DFT results

Compound; Symmetry; Method; Computed band gap [eV]
YSH; P6̄m2; MN15; 3.99